monoclinic GdMoO₅ (space group P2₁/c) by r2SCAN -> mean Bader basin volume (Gd) 14.3 Å³, mean Bader basin volume (Mo) 10.4 Å³, mean Bader basin volume (O) 15.6 Å³
cubic LiPd₆Pt (space group Fm3̄m) by r2SCAN -> mean Bader basin volume (Li) 3.2 Å³, mean Bader basin volume (Pd) 16.2 Å³, mean Bader basin volume (Pt) 16.7 Å³
rhombohedral Na₄MgU₃N₈ (space group R3̄m) by r2SCAN -> mean Bader basin volume (Na) 8.8 Å³, mean Bader basin volume (Mg) 5.7 Å³, mean Bader basin volume (U) 15.6 Å³, mean Bader basin volume (N) 17.3 Å³
triclinic PtB (space group P1̄) by r2SCAN -> mean Bader basin volume (Pt) 16.8 Å³, mean Bader basin volume (B) 6.7 Å³
KUWO6 (space group Imma) by r2SCAN+U -> mean Bader basin volume (K) 25.7 Å³, mean Bader basin volume (U) 15.5 Å³, mean Bader basin volume (W) 8.5 Å³, mean Bader basin volume (O) 16.9 Å³
Pd7Ag4Au (space group P-1) by r2SCAN -> mean Bader basin volume (Pd) 15.9 Å³, mean Bader basin volume (Ag) 15.4 Å³, mean Bader basin volume (Au) 17.6 Å³
triclinic Sb₄O₂S₃ (space group P1̄) by r2SCAN+rVV10 -> mean Bader basin volume (Sb) 24.8 Å³, mean Bader basin volume (O) 14.4 Å³, mean Bader basin volume (S) 29.0 Å³
YbIrIn5 (space group P4/mmm) by r2SCAN -> mean Bader basin volume (Yb) 16.9 Å³, mean Bader basin volume (Ir) 24.8 Å³, mean Bader basin volume (In) 23.7 Å³
trigonal Tl₂PbS₂ (space group P3̄m1) by r2SCAN+rVV10 -> mean Bader basin volume (Tl) 32.1 Å³, mean Bader basin volume (Pb) 23.9 Å³, mean Bader basin volume (S) 27.4 Å³
trigonal Ac₂SeS₂ (space group P3̄m1) by r2SCAN+rVV10 -> mean Bader basin volume (Ac) 25.5 Å³, mean Bader basin volume (Se) 38.2 Å³, mean Bader basin volume (S) 31.9 Å³
orthorhombic Ba₂LaInO₅ (space group Cmc2₁) by r2SCAN -> mean Bader basin volume (Ba) 23.7 Å³, mean Bader basin volume (La) 18.7 Å³, mean Bader basin volume (In) 13.8 Å³, mean Bader basin volume (O) 15.7 Å³
Al5O6(BO3) (space group Cmc21) by r2SCAN -> mean Bader basin volume (Al) 3.4 Å³, mean Bader basin volume (B) 1.7 Å³, mean Bader basin volume (O) 15.6 Å³
tetragonal Ni₄AuGa₃ (space group P4/mmm) by r2SCAN -> mean Bader basin volume (Ni) 11.6 Å³, mean Bader basin volume (Au) 18.1 Å³, mean Bader basin volume (Ga) 11.7 Å³
monoclinic BaPt₄Sb₆ (space group C2/c) by r2SCAN+rVV10 -> mean Bader basin volume (Ba) 26.0 Å³, mean Bader basin volume (Pt) 25.4 Å³, mean Bader basin volume (Sb) 23.7 Å³
orthorhombic Ce₂ThS₅ (space group Pnma) by r2SCAN -> mean Bader basin volume (Ce) 20.1 Å³, mean Bader basin volume (Th) 19.9 Å³, mean Bader basin volume (S) 26.3 Å³
monoclinic PdSnTe₃ (space group P2₁/m) by r2SCAN+rVV10 -> mean Bader basin volume (Pd) 18.1 Å³, mean Bader basin volume (Sn) 25.5 Å³, mean Bader basin volume (Te) 34.0 Å³
BiCu2Cl6 (space group C2) by r2SCAN+U+rVV10 -> mean Bader basin volume (Bi) 20.5 Å³, mean Bader basin volume (Cu) 13.9 Å³, mean Bader basin volume (Cl) 28.8 Å³
monoclinic CuAg₂Au₆ (space group C2/m) by r2SCAN -> mean Bader basin volume (Cu) 11.6 Å³, mean Bader basin volume (Ag) 15.5 Å³, mean Bader basin volume (Au) 18.2 Å³
cubic Sr₂Pt₃O₉ (space group I23) by r2SCAN -> mean Bader basin volume (Sr) 17.9 Å³, mean Bader basin volume (Pt) 11.7 Å³, mean Bader basin volume (O) 13.2 Å³
rhombohedral Sr₃Pd₇Cu₂ (space group R3̄m) by r2SCAN -> mean Bader basin volume (Sr) 17.9 Å³, mean Bader basin volume (Pd) 20.6 Å³, mean Bader basin volume (Cu) 13.9 Å³
orthorhombic La₃GeC (space group Pmc2₁) by r2SCAN -> mean Bader basin volume (La) 25.0 Å³, mean Bader basin volume (Ge) 41.8 Å³, mean Bader basin volume (C) 18.0 Å³
orthorhombic NiPt₂Zn (space group Pmmm) by r2SCAN -> mean Bader basin volume (Ni) 10.1 Å³, mean Bader basin volume (Pt) 17.4 Å³, mean Bader basin volume (Zn) 9.9 Å³
CrRh12Ir3 (space group P4/mmm) by r2SCAN -> mean Bader basin volume (Cr) 9.7 Å³, mean Bader basin volume (Rh) 13.7 Å³, mean Bader basin volume (Ir) 15.3 Å³
orthorhombic La₂AlSn₂ (space group Immm) by r2SCAN -> mean Bader basin volume (La) 25.9 Å³, mean Bader basin volume (Al) 23.0 Å³, mean Bader basin volume (Sn) 34.8 Å³